DFT results

Q: What does transition-state theory on rev-vdW-DF2//r²SCAN+rVV10 give for the reaction [C4H9O3P]H* + HfCp2Me2 → [C4H9O3P]Hf(C5H5)2Me* + CH4 (HfCp2Me2 = bis(cyclopentadienyl)dimethylhafnium) at a full inhibitor layer of butylphosphonic acid (bound by BuPO3H2 → PC4H10O3* + ½ H2; 5.4 per nm²), less one molecule per cell, on pristine W(110) (A = 1.48 nm², P = 10 Pa) (remark: not checked against measurements; the reference layer relaxed to a lower form; with estimated vibrations)?
A: The log k_b (base 10, backward reaction, s⁻¹) at 250 °C is 9.4 and the log10 of the reactive sticking coefficient at 250 °C is -22.7.

Q: What does transition-state theory on r²SCAN+rVV10 give for (2,4-dimethylpentadienyl)(ethylcyclopentadienyl)ruthenium adsorbed on a full inhibitor layer of acetic acid (bound by AcOH + OH* → C2H3O2* + H2O; 3.4 per nm²) on amorphous SiO2 with 4.1 OH per nm² (1.45 nm² cell, gas at 10 Pa) (remark: not checked against measurements; crowded by its periodic images; one patch of a glass that a learned potential made; the slab has a lower form; with estimated vibrations)?
A: The base-10 logarithm of the equilibrium fractional coverage of the intact adsorbate at 250 °C, without reactions is -8.7.

Task: estimate the rev-vdW-DF2 result for adsorbed C2H6 on Mo(111) (remark: this method missed its lab check).
Answer: E_ads (negative if bound) -0.30 eV and formation energy w.r.t. CH4(g) + H2(g) 0.41 eV

Q: What does RPBE//r²SCAN+rVV10 give for the removal of one surface atom as NH3(g) on HCl-exposed β-Si3N4(0001) with 6.0 NH2/nm² and 6.0 NH/nm², after 1.3 HCl/nm² had adsorbed (in-plane supercell area: 1.50 nm2) (remark: not checked against measurements; an upper bound)?
A: The removal energy at the easiest site found, with any ligands taken from the surface is 0.33 eV.

Task: estimate the LAK on r²SCAN geometries result for an O atom (bonded to 3 In and 1 Ga at 1.85 to 2.24 Å) in amorphous-phase InGaZnO4 (quenched sample no. 6, free of defects) (remark: such values missed their lab check; a learned potential made the glass).
Answer: C_Q(¹⁷O) -1.87 MHz

Task: estimate the PBEsol on r²SCAN+rVV10 geometries result for a polar o-phase (Pca21) ZrO2 (001) layer between two grounded Si-terminated CoSi2 (001) contacts (ferroelectric: 8 cation layers, single domain, electrodes: fluorite-type CoSi2 strained to the ferroelectric, interfaces: abrupt, polarization reference: cubic fluorite) (remark: the same calculation in HSE06 missed its lab check).
Answer: electron barrier height for polarization directed away from the interface 1.15 eV, electron Schottky barrier height with polarization pointing toward the interface 1.14 eV, Φ_p (P pointing away from the interface) 2.66 eV and Φ_p (P pointing toward the interface) 2.67 eV

Task: estimate the HSE06 on r²SCAN geometries result for an O atom (bonded to 1 In and 2 Ga; 1.79 Å from the defect) at interstitial H (charge +1; as a hydroxyl; nearest metals In at 2.6 Å, In at 2.7 Å, In at 2.8 Å, Ga at 2.8 Å and In at 3.0 Å) in amorphous In-Ga-Zn oxide (In:Ga:Zn = 3:1:1) (remark: such values missed their lab check; a learned potential made the glass).
Answer: C_Q(¹⁷O) 3.44 MHz

Task: estimate the DFT-HSE06 result for a complex of a N vacancy and O at the N position in w-AlN (charge -1, spin 1/2, about Cs symmetry, nucleus: Al with 4 N at 1.88 to 1.91 Å, 3.44 Å from the atom with the most spin, mean of 2 alike) (remark: the sign means little, as η is near 1).
Answer: ²⁷Al nuclear quadrupole coupling constant (NQCC) -2.81 MHz and EFG asymmetry parameter η 0.94

Q: What does scalar-relativistic MP2 give for an isolated pair of neutral Ca and Ba atoms (lowest electronic state found, head-on collision, by centre-of-mass energy) (remark: not checked against measurements; the basis may hold a barely bound electron too tightly)?
A: The internuclear separation at closest approach for E = 1000 eV is 0.611 Å.

Task: estimate the DFT-PBEsol result for a single Cu adatom on chlorinated monoclinic HfO2(-111), with 2.3 terminal Cl and 6.9 bridging Cl per nm² (including any reaction with the surface) (remark: the same calculation in r2SCAN+rVV10 missed its lab check; it reacts with the surface, and a lower structure may well be missing).
Answer: binding energy relative to the free atom (positive = bound) 1.96 eV

Task: estimate the HSE06-D3(BJ)//r²SCAN+rVV10 result for the etch step (*Si)2(*SiH)SiF + HF(g) → (*Si)(*SiH)SiF2 + *SiH (HF breaking the Si-Si back bond; doped with As; As in place of a subsurface Si, two bonds from the site) on H-terminated Si(100)-(2×1) (one H per dimer atom) (lateral cell size: 1.18 nm²) (remark: not checked against measurements; a state is metallic, and so sensitive to the k-mesh; its electronic state is in doubt).
Answer: energy change on adsorption of the intact reactant (negative if bound) -0.33 eV and reaction energy at the most favourable site found (product relative to separated reactants) -0.60 eV

Q: What does LAK on r²SCAN geometries give for a Zn atom (bonded to 4 O; 3.29 Å from the defect) at an O vacancy (charge 0; the missing O was bonded to 1 In and 2 Ga; nearest metals Ga at 1.5 Å, In at 1.7 Å, Ga at 2.9 Å, In at 3.0 Å and Zn at 3.2 Å) in a-InGaZnO (In:Ga:Zn = 4:2:3) (remark: such values missed their lab check; a learned potential made the glass)?
A: The ⁶⁷Zn quadrupole coupling constant (C_Q) is -29.2 MHz.

Task: estimate the r²SCAN with a full core hole result for an O atom (neighbours Zn at 1.91 Å (which has 4 O), Zn at 1.98 Å (4 O), Zn at 1.99 Å (4 O), Zn at 2.08 Å (5 O)) in amorphous In-Ga-Zn oxide (In:Ga:Zn = 1:3:6) (defect-free, quenched sample 1, 1 eV broadening, energy scale calibrated to ZnO's measured peak) (remark: not checked against measurements; a learned potential made the glass).
Answer: X-ray absorption cross section at the single peak of the oxygen K edge 1.04 Mb

Q: What does RPBE//rev-vdW-DF2 give for the reaction Ru(dmpd)2* → Ru(dmpd)* + dmpd* on Ru(0001) (dmpd: 2,4-dimethylpentadienyl) (remark: this method puts whole depositions too far uphill)?
A: The Δ_rE for separately adsorbed species is -2.02 eV.

Task: estimate the ωB97M-V/SMD//B3LYP-D4 with 12 explicit outer waters plus a DLPNO-CCSD(T) correction found without them result for the aqueous equilibrium [SbCl3(H2O)] + Cl⁻ ⇌ [SbCl4(H2O)]⁻ (remark: the same calculation in ωB97M-V/SMD missed its lab check; the method's mean absolute error on like measurements is 2.3 log units).
Answer: base-10 logarithm of the binding constant K at 25 °C 0.5

Q: What does DFT-r2SCAN give for a Ga atom (with a share of the trapped electrons; neighbours O at 1.85, 1.92 and 1.97 Å; nearest metal Zn at 2.44 Å; 1.44 Å from the defect) at an O vacancy holding one H (charge -1; as H on metal; the missing O was bonded to 3 Ga; nearest metals Ga at 1.4 Å, Zn at 2.0 Å, Ga at 2.3 Å, Zn at 3.0 Å and Ga at 3.2 Å) in amorphous In-Ga-Zn oxide (In:Ga:Zn = 1:2:1) (remark: a learned potential made the glass; metals trap two of the electrons, and in HSE06 such forms are almost never as stable as charge +1)?
A: The additional s electron count in the atom's sphere compared with its defect-free value is 0.12.

Task: estimate the DLPNO-CCSD(T)/CBS//B3LYP-D4 plus ωB97M-V/SMD solvation result for Si-H bond breaking in Si(OH)3-H (etchant: HF, solvent: water) (associative attack at 1 molar etchant, with 3 more water molecules included explicitly) (remark: this method missed its lab check; the change with temperature is unreliable).
Answer: common logarithm of the transition-state theory (TST) rate per bond per second in 1 molar etchant at 80 °C 0.0

Task: estimate the PBE0-D3(BJ)//ωB97X-D3(BJ) result for gaseous Ni(CO)2(NCMe) (name: (acetonitrile)dicarbonylnickel) (remark: not checked against measurements).
Answer: adiabatic EA 0.34 eV and negative-ion vertical detachment energy 1.25 eV

Q: What does LC-ωPBE-D3(BJ)/SMD//B3LYP-D4 give for the aqueous-phase reaction between HCl and Sn(OH)3(OIn(OH)2(H2O)) producing In(OH)3(H2O) and SnCl(OH)3 (solutes in molecular (undissociated) form, 1 M in pure water, implicit solvation only) (remark: checked against only a few measurements)?
A: The Δ_rG(25 °C) is -52.2 kJ/mol.

Task: estimate the DD-RSH-CAM result for Si at the As position in monoclinic As2Se3 (space group P2_1/c, monoclinic) (4e site, 3-fold Se coordination, ⟨d⟩ = 2.42 Å) (remark: this method missed its lab check).
Answer: transition level ε(+1/-1) measured from the VBM 1.32 eV and transition level ε(+1/-1) measured down from the CBM 0.87 eV

Task: estimate the PBEsol on rescaled r²SCAN geometries result for a freestanding 0.45-nm-thick (110)-oriented thin film of TiN (space group Fm-3m, cubic) (3 ML, T = 300 K, I ∥ [1-10]) (remark: not checked against measurements).
Answer: width-normalised ballistic conductance for a chemical potential shift of -0.2 eV 5.02 G₀/nm, width-normalised ballistic conductance for a chemical potential shift of -0.1 eV 5.28 G₀/nm, width-normalised ballistic conductance for a chemical potential shift of +0.1 eV 6.30 G₀/nm and width-normalised ballistic conductance for a chemical potential shift of +0.2 eV 6.99 G₀/nm

Task: estimate the ωB97M-V/SMD//B3LYP-D4 result for the breaking of the Ti-O bond in a cluster model of TiO2, Ti(OH)3-OTi(OH)3, on reaction with HF2⁻ in the aqueous phase (3 additional explicit water molecules, 1 M etchant, pathway in which the metal first binds the incoming group) (remark: this method missed its lab check; includes the metal's uptake of water; the metal may hold too few waters; forms with a further bridge, which can be much lower, were left out).
Answer: electronic energy of the reactant complex relative to the isolated reactants -76.0 kJ/mol, ΔE_elec of TS1 (Ti–F formation, H transfer) vs. separated reactants -61.7 kJ/mol, electronic energy of the 1st intermediate (target bond intact, non-water ligand added to the metal) minus the sum of the electronic energies of the isolated reactants -117.9 kJ/mol, TS2 electronic energy referenced to the free reactants (Ti-F bond-forming step) -86.8 kJ/mol, ΔE_elec (separated reactants → Int2, bond intact, new metal-bound group other than H2O) -149.7 kJ/mol and TS3 electronic energy (H transfer, vs. free reactants) -100.7 kJ/mol

Q: What does ωB97M-V without VV10//ωB97X-D3(BJ) give for gaseous Ir(OH)2 (name: dihydroxoiridium) (remark: not checked against measurements; a ground state's spin is unsure; spin-contaminated)?
A: The orientationally averaged static electronic polarizability is 7.26 Å^3.

Task: estimate the r²SCAN+rVV10 + SOC result for an adatom of Se on free-standing monolayer 2H-WS2 (remark: such values missed their lab check).
Answer: transition level ε(0/-1) measured from the VBM 2.12 eV, transition level ε(0/-1) measured down from the CBM -0.41 eV and defect level ε(0/-1) with respect to the vacuum level -3.60 eV

Task: estimate the RPBE//rev-vdW-DF2 result for the elementary step *NiO(Me-amd) → *NiO + *Me-amd on Ni(111) (Me-amd: N,N'-dimethylacetamidinate) (remark: this method puts whole depositions too far uphill).
Answer: Δ_rE for separately adsorbed species 0.33 eV

Q: What does HSE06-D3//r²SCAN+rVV10 give for CH2 adsorbate on a fluorinated α-Al2O3(0001) slab, 15.3 bridging F atoms/nm² (undissociated, 0.73 molecules/nm²) (remark: not checked against measurements; at best metastable, as a reacted form is lower in r2SCAN+rVV10; a bond of the surface opens)?
A: The adsorption energy E_ads (negative = exothermic) is -0.32 eV.

Task: estimate the DFT (LDA) result for P21/c HfO2 with 12.5% of the cations replaced by La and 6.25% by W (stress-free, Hf26La4W2O64 SQS supercell, one configuration) (remark: not checked against measurements; the monoclinic phase is strongly distorted).
Answer: average high-frequency dielectric constant ε_∞ 5.10

Q: What does LAK on r²SCAN geometries give for In2O3 (space group Ia-3) with 6.25% of the In atoms replaced by Si (1.9×10²¹ cm⁻³) (charge-neutral periodic doping, site bonded to 6 oxygen atoms, cell fixed to the undoped r2SCAN lattice, dopant site symmetry -3, no spin-orbit interaction) (remark: not checked against measurements; another form is close in energy, and other methods may prefer it)?
A: The shift on doping of the fourth-lowest level into which the valence band edge splits is 0.124 eV and the spectral weight of the fourth-lowest level into which the valence band edge splits is 19 %.

Task: estimate the rev-vdW-DF2//PBE0-D3(BJ) result for the gas-phase reaction Sc(Me-amd)Cp2 → Sc(CH3)Cp2 + CH3NCNCH3 (Me-amd: N,N'-dimethylacetamidinate) (remark: not checked against measurements).
Answer: heat of reaction, ΔH, at 298 K 283.0 kJ/mol

Task: estimate the DFT-HSE06 result for Zn at the Ga position in monoclinic Ga2O3 (charge 0, spin 1/2, on the Ga site with 4 O at a mean 1.84 Å, about Cs symmetry, nucleus: Zn with 4 O at 1.89 to 2.02 Å, part of the defect, 2.02 Å from the atom with the most spin) (remark: the isotropic part lacks core polarization).
Answer: principal component of A(⁶⁷Zn) with the smallest absolute value -12.4 MHz, middle ⁶⁷Zn A-tensor principal value (ordered by magnitude) -20.9 MHz and principal component of A(⁶⁷Zn) with the largest absolute value -21.9 MHz

Q: What does r²SCAN-D4//ωB97X-D3(BJ) give for the gas-phase ion-pair dissociation e⁻ + NSi2H6 → SiH3NSiH2⁺ + H⁻ + e⁻ (parent molecule: disilylaminyl radical) (remark: not checked against measurements)?
A: The thermochemical onset at 0 K is 9.86 eV.

Q: What does DFT-r2SCAN give for a complex of H in an interstitial position and a lattice vacancy in diamond-cubic Ge (space group Fd-3m, cubic) (at the measured lattice, charge -3, atom: Ge with 1 H at 1.54 Å and 3 Ge at 2.43 to 2.44 Å, 1.5 Å from the defect)?
A: The net Bader charge on Ge in the ground state is 0.25 e and the Bader charge difference Δq of Ge (defective minus pristine crystal) is 0.25 e.